Within r²SCAN, K3AlP2 (Ibam) (+2.4% biaxial strain in the (001) plane, other dimensions held) (remark: doubtful) is found to have a static relative permittivity of 10.8. Within PBEsol, Na3Ir3SeS5 (#8) is found to have a transverse acoustic velocity vT in polycrystalline form of 2.316 km/s and a θD from elastic constants of 293.3 K. Within rVV10, W3MoS3Se5 (#156) ((0001)-plane biaxial strain: -2%) is found to have a V/N of 19.7 Å^3/atom. CdZn2O3 (Cmc21) was studied in r2SCAN+rVV10, where its E_form equals -1.49 eV per atom.